{"compound": "monoclinic HfO2", "space_group": "P21/c", "system": "Ba on Hf's site next to interstitial H, net spin 1 μB at charge 0 and 0 μB at charge -1, in a metastable form at charge -1", "method": "HISS", "remark": "one charge is never the lowest (negative U); such values missed their lab check", "Franck–Condon relaxation energy in charge state 0 after a vertical transition from charge state -1 [eV]": 1.39, "mean number of phonons emitted (Huang–Rhys factor) on relaxing in charge state 0 from the charge -1 geometry": 57, "effective phonon energy ħΩ in charge state 0, along the 0/-1 configuration coordinate [meV]": 21, "Franck–Condon relaxation energy in charge state -1 after a vertical transition from charge state 0 [eV]": 1.79, "mean number of phonons emitted (Huang–Rhys factor) on relaxing in charge state -1 from the charge 0 geometry": 71, "effective phonon energy ħΩ in charge state -1, along the 0/-1 configuration coordinate [meV]": 22}
{"compound": "dissociation of surface-bound cyclo[C(CH2CH3)CH2CH2CH2CH] into cyclo[C(CH2CH3)CH2CH2CHCH]* and H* on NiAl(100) terminated by Al", "method": "rev-vdW-DF2", "d_TS(C-H), breaking bond [Å]": 1.86, "magnitude of the imaginary frequency at the transition state in the rigid-slab approximation [cm^-1]": 469, "net Bader charge of the adsorbate at the transition state [e]": -1.57, "E_ZPE(TS) − E_ZPE(IS) [eV]": -0.15}
{"compound": "amorphous In-Ga-Zn oxide (In:Ga:Zn = 2:1:2)", "system": "O atom (bonded to 1 In, 1 Ga and 2 Zn; 3.06 Å from the defect) at interstitial H (charge -1; as H on metal; nearest metals Zn at 1.7 Å, Ga at 2.0 Å, Zn at 2.0 Å, Ga at 3.1 Å and Zn at 3.2 Å)", "method": "DFT-r2SCAN", "remark": "not checked against measurements; a learned potential made the glass; usually not the lowest form at this charge; without the cell's charged background, about 0.2 eV higher per unit of positive charge; with the core hole its sign may differ", "initial-state O 1s core-level binding energy shift relative to the O average in the defect-free film [eV]": 0.28, "defect-induced initial-state shift in the O 1s binding energy of the same atom [eV]": -0.15}
{"compound": "interstitial H near the Al2O3/In-terminated InP(001) interface", "system": "6.1 Å into the InP from interface 2, the lower cation-terminated (001) face of InP against Al2O3, bonded to 1 P at charge +1, bonded to 1 In at charge -1, Fermi level at the VBM of InP, against H2 molecules", "method": "DFT-HSE06", "remark": "one site in one model; its depth differs with its charge; not checked against measurements", "formation energy of the defect with charge q = -1 [eV]": 2.69}
{"compound": "SiMe2(NMe2)2 adsorbed on fluorinated rutile SnO2(110), with 4.7 terminal F and 4.7 bridging F per nm²", "system": "coverage 0.78 per nm², intact", "method": "r²SCAN+rVV10", "remark": "the gap nearly closes, so it's sensitive to the cell and method", "ΔE_c,nl on adsorption (nonlocal dispersion term) [eV]": -0.53}
{"compound": "amorphous In-Ga-Zn-O (In:Ga:Zn = 3:1:1)", "system": "Zn atom (bonded to 4 O; 2.09 Å from the defect) at an O vacancy (charge +2; the missing O was bonded to 3 In and 1 Zn; nearest metals Zn at 2.1 Å, In at 2.3 Å, In at 2.4 Å, In at 2.6 Å and Ga at 3.8 Å)", "method": "DFT-r2SCAN", "remark": "such values missed their lab check; a learned potential made the glass", "nuclear quadrupole coupling constant C_Q of ⁶⁷Zn [MHz]": -28.1, "EFG asymmetry parameter η": 0.61}
{"compound": "Cl diffusion along the Σ5 (310)[001] symmetric tilt grain boundary in bcc W", "method": "DFT-PBEsol", "remark": "the same calculation in r2SCAN missed its lab check", "activation energy for migration of the Cl interstitial or interstitialcy along [001] [eV]": 1.00, "activation energy for migration of the Cl interstitial or interstitialcy along [1-30] [eV]": 1.00}
{"compound": "the gas-phase protolysis Ta(CH3)2(OH)Cl2 + H2O → Ta(CH3)(OH)2Cl2 + CH4", "method": "transition-state theory with Eckart tunneling on ωB97M-V//ωB97X-D3(BJ)", "remark": "this method missed its lab check on rates", "log10 of the bimolecular rate constant in cm³/(molecule·s) at 100 °C (high-pressure limit)": -18.2, "log10 of the bimolecular rate constant in cm³/(molecule·s) at 200 °C (high-pressure limit)": -17.4, "log10 of the bimolecular rate constant in cm³/(molecule·s) at 300 °C (high-pressure limit)": -16.8, "log10 of the bimolecular rate constant in cm³/(molecule·s) at 400 °C (high-pressure limit)": -16.3}
{"compound": "nitrided SiO2 film on the Si(110) substrate", "system": "O atom (bonded to 2 Si at 1.62 Å with an angle of 128°; 3.1 Å from the defect's centre; 2.1 Å into the amorphous SiO2 from the interface) at an N dangling bond (backed by two Si) with O in place of the N (charge 0; 0.1 Å into the amorphous SiO2 from the interface) in a stack", "method": "PBEsol ΔSCF on HSE06 geometries", "remark": "atoms' shifts narrowly missed their lab check; one small model of the interface", "O 1s core-level shift relative to the same atom in the defect-free structure [eV]": -0.27, "initial-state contribution to the O 1s core-level shift relative to the same atom without the defect [eV]": -0.36, "final-state (screening) contribution to the O 1s binding energy shift relative to the same atom in the defect-free structure [eV]": 0.09}
{"compound": "tetragonal GeO2", "system": "Sb–vacancy defect pair (Sb_{Ge}–V_{Ge}), charge -2, spin 1/2, about C1 symmetry, nucleus: O with 2 Ge at 1.91 Å, with the most spin", "method": "r²SCAN on HSE06 geometries", "remark": "the sign means little, as η is near 1", "C_Q(¹⁷O) [MHz]": -11.7}
{"compound": "bare Ta(110)", "system": "ordered monolayer of the phosphonic acid C8H19O3P (R-PO(OH)2 → RPO3* + H2, R = octyl)", "method": "optB88-vdW on rev-vdW-DF2 geometries", "remark": "not checked against measurements; a small difference, which magnifies errors", "reaction energy ΔE_r per molecule inserted into the monolayer (from 3.72 to 4.35 molecules/nm², negative if downhill) [eV]": -3.8, "reaction energy ΔE_r per molecule inserted into the monolayer (from 4.35 to 5.21 molecules/nm², negative if downhill) [eV]": -3.0}
{"compound": "gaseous SnH(NMe2)2", "system": "name: bis(dimethylamido)hydridotin", "method": "binary-encounter-Bethe (BEB) theory on G0W0 levels//ωB97X-D3(BJ)", "remark": "not checked against measurements", "σ_ion (total, electron impact, 50 eV) [Å²]": 21.7, "σ_ion (total, electron impact, 70 eV) [Å²]": 22.5, "σ_ion (total, electron impact, 100 eV) [Å²]": 21.6, "σ_ion (total, electron impact, 200 eV) [Å²]": 16.7, "σ_ion (total, electron impact, 500 eV) [Å²]": 9.62, "σ_ion (total, electron impact, 1000 eV) [Å²]": 5.79}
{"compound": "Ge(111), with one H on each top Ge atom", "system": "etch step Cl2(g) → Cl (on a further Ge) + Cl (on a further Ge), with the surface's Ge-Ge and Ge-Ge parted, and Ge-H formed (the first reaction of Cl2 near the Ge-Ge back bond of (*Ge)2GeCl2; once the site has reacted with 1 HCl), 1.25 nm² cell", "method": "r²SCAN+rVV10", "remark": "its k-points omit Γ, so the gap may be too wide", "highest occupied orbital energy of the initial slab on the absolute vacuum scale [eV]": -5.22, "vacuum-referenced lowest unoccupied eigenvalue of the slab prior to the step [eV]": -3.70}
{"compound": "Si-O cleavage by aqueous acetic acid in a SiF3-OSi(OH)3 cluster representing SiO2", "system": "3 extra explicit H2O, [etchant] = 1 M, associative pathway", "method": "ωB97M-V/C-PCM//B3LYP-D4", "remark": "this method missed its lab check", "Gibbs free energy barrier at 25 °C (largest rise from the reactants or any preceding minimum) [kJ mol⁻¹]": 61.9, "log10(k_Eyring/s⁻¹) per bond at 25 °C with 1 mol/L etchant": 1.9}
{"compound": "F-terminated bixbyite Y2O3(111) (3.1 F nm⁻²)", "system": "reaction Y* + 3 F* + pyridine(g) → Y vacancy + YF3(py)(g) (py = pyridine) at a top Y atom (originally bonded to 3 O and 3 F), surface area of 1.94 nm² per cell", "method": "rev-vdW-DF2//r²SCAN+rVV10", "remark": "not checked against measurements", "overall energy of reaction per atom etched [eV]": 6.44}
{"compound": "substitutional niobium on an hafnium site in a-Hf41Si11N48", "system": "averaged over the different sites", "method": "PBEsol on r²SCAN geometries", "remark": "not checked against measurements; a learned potential made the glass; the electronic state varies in some hops; sites were chosen for an easy hop of the host's atom", "E_m into a neighbouring V_Hf [eV]": 1.76, "vacancy-assisted diffusion activation energy measured from the Hf self-diffusion value (difference of migration barriers, less the binding to the vacancy) [eV]": 0.22}